Computed values

At the rVV10 level, Ga4SeS3 (Cm) shows a hole effective mass m_h* harmonically averaged over directions of 0.288 m_0, a VRH shear modulus G of 19.98 GPa, an E_Hill of 50.12 GPa, a highest phonon frequency at q = 0 for the cell used in the calculation of 333.3 cm^-1, a mixing energy relative to GaSe and GaS in the R3m structure of 5.508 meV atom⁻¹ and a Hill-averaged Poisson ratio of 0.255.
At the MACE-MPA-0 (machine-learned potential) level, Ca4AsP7 (Cm) (remark: doubtful: the cell and its end members may not have kept one structure) shows a mixing energy relative to CaAs2 and CaP2 in the P21/m structure of 6.047 meV atom⁻¹.
According to DFT (PBEsol), tetragonal Sc5Pt4Ga (P4/mmm, #123) has an atomic volume of 17.5 Å³/atom.
According to HSE06 hybrid DFT, the (110) surface of SnPo (F-43m) (10.2 Å film) has a calculated smallest valence-to-conduction band gap at the same k-point of 1.231 eV.
According to PET-MAD-S 1.6+D3(BJ) (machine-learned potential), monoclinic In8Al2As8BiSb (Pm, #6) has a VRH shear modulus G of 23.64 GPa, an E_Hill of 62.06 GPa, a highest phonon frequency at q = 0 for the cell used in the calculation of 356.9 cm^-1, a mixing energy relative to In4AlAs4Sb and In4AlAs4Bi in the R3m structure of -0.030 meV atom⁻¹, a Hill-averaged Poisson ratio of 0.312 and an isotropic aggregate V_P of 3.949 km s⁻¹.
At the r2SCAN+D4+SOC level, a neutral aluminum vacancy (VAl) (site 5 of 5) in triclinic Ag3Al5 (P1, #1) (32-atom host supercell, Ag-rich regime) shows a ΔE_f of 1.08 eV.
According to HSE06 hybrid DFT, the (10-10) surface plane of hexagonal La3CrAl3Ge2 (P-62m, #189) (12.4 Å thick film) has a density of states within about 0.2 eV of the Fermi energy of 0.207 states/eV per atom, an electron spin polarization in an energy window around E_F of 4.12 % and a maximum site-projected spin moment of 3.865 μ_B.
According to optPBE-vdW, the (110) surface plane of tetragonal ScHfRhZn (P4mm, #99) (6.9 Å thick film) has a density of states within about 0.2 eV of the Fermi energy of 0.887 states/eV per atom.
At the HSE06 hybrid DFT level, monoclinic SnSi4Ge4C (Cm, #8) shows a formation energy from the elements of 0.23 eV/atom.
According to HSEsol, the (10-10) surface plane of rhombohedral LaNi2Ga (R-3m, #166) (12.0 Å thick film) has a vacuum work function of 3.63 eV.
According to HSE06 hybrid DFT, triclinic RbSbS2 (P-1, #2) has a calculated smallest valence-to-conduction band gap at the same k-point of 2.771 eV.
At the DFT (PBEsol) level, monoclinic SrAg7Zn5 (C2, #5) shows a density of states within about 0.4 eV of the Fermi energy of 0.339 states/eV per atom.
At the BEEF-vdW level, a (101)-cut slab of PtTe (~14 Å thick, outermost Te replaced by Se) shows an ionization potential of 5.33 eV.
At the MACE-MPA-0 (machine-learned potential) level, a neutral copper vacancy (VCu) (next to 6 Al and 4 Cu) in monoclinic CoCu5Al4 (C2/m, #12) (30-atom simulation cell, with respect to the elemental phases) shows a ΔE_f of 0.86 eV.
At the PET-OMat-S (machine-learned potential) level, the (001) surface of Ni2PtF8 (C2/m) (8.3 Å film) (remark: not the ground state) shows a specific surface energy of 0.19 J/m2.
According to PET-OMat-S (machine-learned potential), Sb substituting for Pb in PbTi3O7 (P21/m) (1 in 4) has a substitution energy E_sub of 0.47 eV.